Computed values

According to ωB97M-V//ωB97X-D3(BJ), gaseous SbH2(NEtMe) (name: (ethylmethylamido)dihydridoantimony) (remark: the ion is at best metastable) has a ΔE for cation relaxation from the neutral equilibrium structure of -0.60 eV.
According to ωB97M-V//ωB97X-D3(BJ), gaseous AlH2(OtBu) (name: (tert-butoxo)dihydridoaluminium) has a ΔE for cation relaxation from the neutral equilibrium structure of -0.65 eV.